First-principles data

Task: estimate the DFT-PBEsol result for La2RuAg in P21/m.
Answer: volume 25.2 Å³ per atom

Task: estimate the BEEF-vdW result for K2TeBr4 in I4/mmm (remark: without LO-TO splitting).
Answer: highest zone-center phonon 149 cm⁻¹

Q: What does TPSS give for ThGeSe in I4/mmm, No. 139?
A: The density of states within about 0.4 eV of the Fermi level is 0.224 states/eV per atom.

Q: What does DFT (r2SCAN) give for Ba2Te2SeS in P1, No. 1 (+2.4% isotropic strain within the (001) plane) (remark: without LO-TO splitting)?
A: The highest zone-center phonon is 297 cm⁻¹.

Q: What does r2SCAN-L give for intermetallic TaPt5 in Cmmm, No. 65?
A: The density of states within about 0.2 eV of the Fermi level is 0.746 states/eV per atom.

Task: estimate the DFT (r2SCAN) result for Al2TeSe4 in I4/m, No. 87 (under uniaxial strain of -1% in the [110] direction).
Answer: static dielectric constant 16.6

Q: What does N12 give for rocksalt lead monotelluride (+2.25% axial strain along [110] at fixed cross-section)?
A: The energy relative to the unstrained cell is 3.455 meV/atom and the uniaxial stress, positive in tension is 1.499 GPa.

Task: estimate the SevenNet-l3i5 (machine-learned potential) result for the nickel platinum hydride NiPtH6 in R-3, No. 148.
Answer: bulk modulus 55 GPa

Task: estimate the DFT (r2SCAN) result for In5N2P2As in R3m, No. 160 (+2.4% (0001) biaxial strain, out-of-plane dimension fixed).
Answer: density of states within about 0.2 eV of the Fermi level 0.073 states/eV per atom, energy relative to the unstrained cell 13.20 meV/atom and mean in-plane stress, positive in tension 3.798 GPa

Q: What does r2SCAN-L give for intermetallic RuIr2 in Cmcm, No. 63?
A: The volume is 14.3 Å³ per atom.

Q: What does DFT (r2SCAN) give for intermetallic NiAu2CuSn2 in Immm, No. 71 (at 8 GPa)?
A: The longest distance from Au to its first shell of neighbours is 2.820 Å and the change in volume is -5.762 %.

Task: estimate the MACE-MPA-0+D3(BJ) (machine-learned potential) result for Lu4S4TeSe in C2/m, No. 12.
Answer: formation energy -1.99 eV per atom

Task: estimate the DFT-PBEsol result for Cs2VOF5 in I4mm, No. 107.
Answer: calculated smallest direct gap 2.982 eV

Task: estimate the hybrid DFT (HSE06) result for Co3PtN in Pm-3m (-2% biaxial strain in the (001) plane).
Answer: lowest optical phonon at the zone centre (negative if imaginary) 139.2 cm⁻¹

Task: estimate the DFT (LDA) result for Mg2Zn3Se3Te2 in Cm, No. 8 (remark: doubtful).
Answer: hole mass (harmonic mean over directions) 0.270 m_e

Q: What does DFT-PBEsol give for intermetallic MoPd2Ir in Cmcm, No. 63?
A: The bulk modulus is 273 GPa.